Simulation summary

Within a search for hops corrected in HSE06 (with a learned potential, which alone relaxed some or all structures), Sm2Si2O7 (space group #14) is found to have a lowest barrier to long-range interstitial H migration with the HSE06 hybrid functional of 1.138 eV.